DFT results

compound	symmetry	system	functional	remark	result
amorphous 1:3:6 indium-gallium-zinc oxide	-	Ga atom (bonded to 4 O; 2.49 Å from the defect) at interstitial H (charge +1; as a hydroxyl; nearest metals Zn at 2.4 Å, Ga at 2.5 Å, Zn at 2.6 Å, Zn at 2.8 Å and Zn at 2.9 Å)	r2SCAN meta-GGA	not checked against measurements; a learned potential made the glass; without the cell's charged background, about 0.2 eV higher per unit of positive charge; with the core hole its sign may differ	initial-state contribution to the Ga 1s binding energy shift from the average over Ga atoms in the defect-free film 0.03 eV; Ga 1s binding energy shift without final-state effects, relative to the same atom in the absence of the defect 0.34 eV
Sn-doped Σ7 (21-30)[0001] symmetric tilt grain boundary of hcp Ru	-	1 solute atom per 0.61 nm²	DFT (PBEsol)	only its sign in r2SCAN was checked against measurements; the host has moments that may be an artifact	free-surface minus interface segregation energy per solute atom (Rice-Wang, negative = embrittling), with the most stable site on either fracture surface -1.53 eV
ligand exchange reaction [La(H2O)9]³⁺ + H2PO4⁻ → [La(H2PO4)(H2O)8]²⁺ + H2O in water	-	ligand, in any protonation state: phosphate	r²SCAN-D4/SMD//B3LYP-D4 with 12 explicit outer waters	the same calculation in ωB97M-V/SMD missed its lab check; the method's mean absolute error on like measurements is 1.9 log units	log₁₀ K_bind (25 °C) 1.2
gaseous In(NEtMe)2⁻	-	singlet, anion of: bis(ethylmethylamido)indium	ωB97X-D3(BJ)	-	Hirshfeld charge of the indium atom 0.01 e; Hirshfeld charge on each ethylmethylamido ligand -0.51 e
amorphous InGaZnO4 with 6.9 OH groups/nm²	-	F atom (in F6Mo; bonded to Mo, and to Zn of the surface) of reacted MoF6 (turned into F6MoO (with O from the slab, on In and Zn)), at a coverage of 0.86/nm²	r²SCAN on r²SCAN+rVV10 geometries	one small patch, and a learned potential made the glass; the surface is metastable, as it has a lower form; other products may be lower	ground-state q_Bader(F) -0.72 e; Bader charge of F with the core hole (hole charge included) -0.03 e; gain in QTAIM electron population of the adsorbate due to the core hole (exaggerates the charge transfer) 0.21
Si–Si bond oxidation by H2O2 in water (SiH(GeH3)2-SiH3 cluster model of SiGe)	-	etchant conc. 1 M, single-step oxidation, 3 added explicit H₂O	ωB97M-V/SMD//B3LYP-D4	this method missed its lab check; the change with temperature is unreliable	ΔG‡(80 °C, largest rise from reactants or any earlier minimum) 145.6 kJ/mol; log10 of the reaction rate per bond in 1/s from the Eyring equation at 80 °C with 1 M etchant -8.7
La-Ni compound La2Ni3	Cmce	r²SCAN geometry, a < c < b setting	PBEsol + Boltzmann transport with a constant mean free path	the same calculation in r2SCAN missed its lab check; the mean Hall coefficient's sign depends on the scattering that is assumed	ordinary Hall effect (OHE) coefficient in a weak a-axis magnetic field at 295 K (negative for electrons) -0.405 ×10⁻¹⁰ m³/C; ordinary Hall coefficient for B ∥ b and ωcτ ≪ 1 at 295 K (RH < 0 for electrons) 1.31 ×10⁻¹⁰ m³/C; ordinary Hall resistivity per unit field ρH/B at 295 K for weak B along c (negative for electron-like conduction) -2.71 ×10⁻¹⁰ m³/C; ordinary Hall coefficient R0 in the weak-field limit at 295 K, averaged over directions (negative for electron-like carriers) -0.599 ×10⁻¹⁰ m³/C
V_Al on the Al/Ni-terminated (211) surface of CsCl-type NiAl	-	ideal, unreconstructed surface	RPBE + transition-state theory with r²SCAN vibrations	the same calculation in r2SCAN missed its lab check on pure metals' adatoms	log₁₀(D∥ / cm² s⁻¹) of the defect at 300 °C, parallel to [01-1] -12.3; log10 surface mass diffusivity δD [cm³/s], stoichiometric crystal, [01-1] direction, 100 °C -33.2; log10 surface mass diffusivity δD [cm³/s], stoichiometric crystal, [01-1] direction, 300 °C -25.0; log10 surface mass diffusivity δD [cm³/s], stoichiometric crystal, [01-1] direction, 400 °C -22.7
a bilayer of α-In2Se3 (fourfold side up) on α-In2Se3 (fourfold side down) in AbBcA BaCcB stacking	-	under a vertical pressure of 4 GPa, sites lettered from the bottom, anions in capitals	rev-vdW-DF2 with spin-orbit coupling	not checked against measurements; a layer's own planes slip at some shifts, so it may keep its form only by symmetry	VBM relative to the vacuum level above (at 0.42 of the way from Γ to K) -4.889 eV; layer 1 character of the valence-band maximum (bottom layer = 1) 51 %; layer 2 character of the valence-band maximum (bottom layer = 1) 49 %; conduction band edge at Γ with respect to the vacuum level above the slab -4.723 eV; contribution of layer 1 from the bottom to the conduction band minimum 49 %; contribution of layer 2 from the bottom to the conduction band minimum 51 %
Cu(hfac)2 adsorbed on Al-terminated θ-CuAl2(001) precovered with 15.9 Al per nm²	-	1.83 nm² cell, hfac: hexafluoroacetylacetonate	r²SCAN+rVV10//rev-vdW-DF2	the same calculation in rev-vdW-DF2 missed its lab check on clean surfaces; it may split as it lands; it binds differently on the clean surface	ΔΔE_ads vs. clean surface (positive = weaker binding) 1.78 eV
Mo	Im-3m	defect pair of interstitial oxygen and off-center fluorine substituting for molybdenum, supercell: 108 sites, separation: 2.87 Å, shared host neighbors: none, Mo neighbors: 5 for F, 4 for O	r2SCAN meta-GGA	-	nearest O–Mo separation 1.93 angstrom
single Cu adatom at an Mg-substituted A-type step of Cu(111), with every second edge atom replaced by Mg	-	-	transition-state theory on r²SCAN+rVV10	this method missed its lab check on barriers; the adatom is metastable, as it's lower once it enters or rearranges the surface; the added element's arrangement is assumed	rate constant k(25 °C) per path for descent of the step by hopping 14 s⁻¹; rate constant k(100 °C) per path for descent of the step by hopping 3300 s⁻¹; rate constant k(250 °C) per path for descent of the step by hopping 1.7e+06 s⁻¹; rate constant k(400 °C) per path for descent of the step by hopping 5.4e+07 s⁻¹
a 5-atom Mn cluster on monolayer WS2	-	lowest heaped or upright form	r²SCAN+rVV10	-	shortest Mn-Mn distance in the cluster 2.50 angstrom; shortest adsorbate–S(surface) distance 2.22 angstrom; Q_Bader of the cluster 1.81 e; Hirshfeld net spin population N↑ − N↓ of the cluster 1.8 μ_B; cluster–support adhesion energy, E_adh (gas-phase cluster fixed in the adsorbed geometry as reference, positive for binding) 2.64 eV
SiO2 etching by aqueous OH⁻ plus N(CH3)4⁺ (cluster Si(OH)2F-OSiH3, Si-O bond broken)	-	3 additional explicit water molecules, 1 M preassociated etchant, associative pathway	PBE0-D3(BJ)/SMD//B3LYP-D4	this method missed its lab check	ΔG‡(25 °C, largest rise from reactants or any earlier minimum) 56.3 kJ/mol; base-10 logarithm of the per-bond Eyring rate in s⁻¹ at 25 °C and a pre-associated etchant concentration of 1 mol L⁻¹ 2.9
gas-phase reaction ZnMe(acac) → Zn(acac) + Me	-	acac: acetylacetonato	a collision-limit estimate on CCSD(T)//PBE0-D3(BJ)	not checked against measurements	log10(k∞,max/s⁻¹) at 200 °C -17.3; log10(k∞,max/s⁻¹) at 300 °C -11.1; log10(k∞,max/s⁻¹) at 400 °C -6.8
amorphous Al2O3 between W(110) electrodes with 6.2 more O per nm²	-	O atom (bonded to 1 Al at 1.74 Å and 3 W at 2.03 to 2.41 Å; 1.2 Å outside the electrode's outer plane) in a stack	PBEsol ΔSCF on r²SCAN geometries	atoms' shifts narrowly missed their lab check; one small model of the interface; the stack has a lower, rebuilt form; the shift's zero is unsure by a few tenths of an eV	EB − ⟨EB⟩ for O 1s (average taken in amorphous Al2O3, 3–5.5 Å from the metal) -0.47 eV; initial-state O 1s core-level BE shift (zero at the mean line 3–5.5 Å from the metal in amorphous Al2O3) 0.90 eV; final-state part of the O 1s CLS (vs. a-Al2O3 mean, 3–5.5 Å from the metal) -1.37 eV
the gas-phase reaction PtF2 → PtF + F	-	-	a collision-limit estimate on PBE0-D3(BJ)	not checked against measurements; spin-orbit coupling is treated only roughly	log10(k∞,max/s⁻¹) at 200 °C -29.9; log10(k∞,max/s⁻¹) at 300 °C -21.7; log10(k∞,max/s⁻¹) at 400 °C -16.0
α-cristobalite SiO2(101) with 4.9 single silanols per nm²	-	band of the bend of OH bonded to Si (the highest in wavenumber of 3 such; one mode per cell) at the reacting site before the step Hf-O-H* + ZrCl4 → Hf-O-ZrCl3* + HCl (earlier: HfCl4 binds at O-H and loses Cl as HCl, then H2O replaces the grafted group's Cl with OH, releasing HCl (three times)), 1.6 nm² cell	r²SCAN+rVV10	not checked against measurements	IR intensity per cell with the field normal to the surface 44 km/mol
single Al adatom at a B-type step on Al(111) with 50% Si in the edge row, at every other site	-	-	transition-state theory on RPBE with r²SCAN+rVV10's prefactor	the same calculation in r2SCAN+rVV10 missed its lab check on barriers; a lower route may have been missed; the added element's arrangement is assumed; only a scale, as the barrier is under 3 kT	terrace diffusion hop rate per path at 250 °C 4.4e+11 s⁻¹; terrace diffusion hop rate per path at 400 °C 7.3e+11 s⁻¹
NiSi2	Fm-3m	free-standing 0.62 nm thick (111) film, 6 atomic layers, both faces Si-terminated and cut 0.78 Å above the next Ni layer	RPBE on rescaled r²SCAN geometries	this method missed its lab check on elements' work functions	WF 4.50 eV
amorphous Si3N4 with 4.3 NH2 and 4.3 NH per nm²	-	reaction N-H* + Ru(EtCp)(dmpd) → N-Ru(dmpd)* + EtCpH (Ru(EtCp)(dmpd) = (2,4-dimethylpentadienyl)(ethylcyclopentadienyl)ruthenium) at a full inhibitor layer of acetic acid (bound by AcOH + NH2* → C2H3O2* + NH3; 4.3 per nm²), less one molecule per cell,, 1.16 nm² cell, gas at 10 Pa	transition-state theory on ωB97M-V//r²SCAN+rVV10	not checked against measurements; a spectator ligand has slipped on or left its metal; its edge-sharing tetrahedra may be unusually reactive; one patch of a glass that a learned potential made; the slab has a lower form; with estimated vibrations	log10 of the site-normalised net rate (s⁻¹) at 150 °C, parallel reactions not considered -28.9; log10 of the site-normalised net rate (s⁻¹) at 250 °C, parallel reactions not considered -23.9; log10 of the site-normalised net rate (s⁻¹) at 350 °C, parallel reactions not considered -20.5
surface reaction HCO(a) → CO(a) + H(a) on the Si termination of hexagonal MoSi2(10-11)	-	-	optB88-vdW//rev-vdW-DF2	the same calculation in rev-vdW-DF2 missed its lab check; the saddle has no imaginary mode on a rigid slab; a much lower path may exist; the saddle is mainly another motion than the bond's breaking	ETS − EIS, with the adsorbed reactant as initial state 1.31 eV
AlN(0001) with every outermost Al atom capped, 75% by NH2 and 25% by NH3	-	(2,4-dimethylpentadienyl)(ethylcyclopentadienyl)ruthenium adsorbed, 1.00 nm² supercell, gas pressure 10 Pa	transition-state theory on r²SCAN+rVV10	not checked against measurements; crowded by its periodic images; the polar slab has an unscreened field	base-10 logarithm of the equilibrium fractional coverage of the intact adsorbate at 250 °C, without reactions -7.0
detachment of a C atom from a C6* chain to give CCCCC* + C* on Al3Ta(110) with Al termination	-	chain-C6: a chain of bare carbon atoms	optB88-vdW//rev-vdW-DF2	not checked against measurements	reaction energy at infinite separation of the adsorbed species 0.72 eV
thermal atomic layer deposition of PtSi on the silicon-terminated PtSi(011) surface (lattice parameters b < a < c) from Pt(CH2CHCH2)2 followed by SiH4 and then H2	-	doses: 10 Pa for 2 s then 100 Pa for 10 s then 100 Pa for 10 s, with 5 s purges	a mean-field microkinetic model on RPBE//rev-vdW-DF2 (worse than guessing on published processes)	this model missed its lab check; growth from the precursor alone may be false; the model has no sink for the precursor's carbon, so any that stays limits growth; saturation is unsure, as dense layers rebuild the surface; no growth of PtSi, with solid C favoured; that may be false, as this functional puts deposition too far uphill; not yet steady	net Pt loading per cycle at T = 200 °C 0.021 atoms/nm²; net Si loading per cycle at T = 200 °C 0.010 atoms/nm²
[AlCl2(H2O)4]⁺(aq) = [AlCl2(OH)(H2O)3](aq) + H⁺(aq)	-	-	ωB97M-V/C-PCM//B3LYP-D4 with no outer waters and a literature proton hydration energy	the same calculation in ωB97M-V/SMD missed its lab check; a structure keeps a stray imaginary mode	−log₁₀ Ka (T = 25 °C) -1.1
Sb_3/TiN(100) (clean surface)	-	lowest-energy isomer identified, without surface reaction	r²SCAN+rVV10	this method missed its lab check	per-atom dissociation energy of the supported cluster into isolated adatoms 0.14 eV; dissociation energy for loss of one atom as an isolated adatom 0.71 eV; E_bind per atom, free-atom reference (positive = stable) 2.82 eV
HfCl4 adsorbed on GaN(10-10), with one F on each top Ga and one H on each top N	-	intact molecule, surface coverage 1.01 nm^-2	RPBE-D3//r²SCAN+rVV10	not checked against measurements; at best metastable, as a reacted form is lower in r2SCAN+rVV10	adsorption energy, negative when adsorption is favourable -1.20 eV
interstitial hydrogen in an amorphous HfO2 stack between TiN(001) electrodes, enriched by 5.2 O per nm²	-	2.4 angstrom from the electrode's outer atomic plane at interface no. 1, 8.6×10¹³ per square centimetre	HSE06 hybrid DFT	one site in one model; only its sign was checked against measurements	change in electron barrier height, ΔΦB,n (positive = higher EWF) -0.09 eV
hydroxylated (-111) surface of monoclinic HfO2 with 2.3 terminal and 2.3 bridging OH groups per nm²	-	C atom (bonded to 2 H and 2 C; one of 2 alike) of intact adsorbed trimethyl(pyrrolidino)silane, at a coverage of 0.76/nm²	PBEsol ΔSCF on r²SCAN+rVV10 geometries	not checked against measurements	core-level C 1s binding-energy shift (relative to C bonded to 2 H and 2 C in gaseous SiMe3(NC4H8)) -0.44 eV
Si–Ar pair (neutral atoms, isolated)	-	lowest-lying state found, unrestricted orbitals	scalar-relativistic r²SCAN	spin-contaminated, so the true ground state's may differ	net unpaired electron count at an internuclear distance of 0.45 Å 0.00; net unpaired electron count at an internuclear distance of 0.5 Å 0.00; net unpaired electron count at an internuclear distance of 0.6 Å 0.00; net unpaired electron count at an internuclear distance of 0.7 Å 0.00; net unpaired electron count at an internuclear distance of 0.8 Å 0.00
amorphous InZnO_x (In/Zn = 1/3)	-	O atom (bonded to 2 In and 2 Zn; to 3 In and 1 Zn without the defect; 2.83 Å from the defect) at an O vacancy (charge +2; the missing O was bonded to 2 In and 2 Zn; nearest metals In at 1.6 Å, Zn at 2.8 Å, In at 2.8 Å, Zn at 3.2 Å and Zn at 3.2 Å)	HSE06 on r²SCAN geometries	such values missed their lab check; a learned potential made the glass; includes a lasting rearrangement of the glass	¹⁷O quadrupolar coupling constant C_Q 2.47 MHz